DFT results

the gas-phase dissociation CF3OCF=CF2 → CF3OCCF2 + F, parent molecule: perfluoro(methyl vinyl ether) | r2SCAN-D4//ωB97X-D3(BJ) (remark: not checked against measurements) | bond dissociation energy at 0 K: 5.12 eV